DFT results

near-interface Si dangling bond with three C back-bonds at nitrided SiO<sub>2</sub> on polar-face 4H-SiC, 0.7 Å into the 4H-SiC from interface 1, the Si face, (0001), of 4H-SiC against nitrided SiO2, total charge 0, reaction: Si• + HCl → Si-Cl + H by LC-ωPBE (remark: one path at one site in one model; not checked against measurements) → energy of the initial state relative to the neutral dangling bond alone and HCl in the gas 1.08 eV, energy of the transition state relative to the neutral dangling bond alone and HCl in the gas 1.36 eV, energy of the final state relative to the neutral dangling bond alone and HCl in the gas 0.44 eV, reaction energy from separated reactants to separated products 0.24 eV
germanium dangling bond with two Si back-bonds and one Ge back-bond near the SiO<sub>2</sub>/Si<sub>0.5</sub>Ge<sub>0.5</sub>(001) interface, Si<sub>0.5</sub>Ge<sub>0.5</sub> relaxed, 0.9 Å into the Si0.5Ge0.5 from interface 1, total charge 0, reaction: Ge• + HCl → Ge-Cl + H by HISS (remark: one path at one site in one model; the released atom ends up bonded, not free; an end point may not be fully relaxed; the path dips below its start; not checked against measurements) → energy of the initial state relative to the neutral dangling bond alone and HCl in the gas 0.99 eV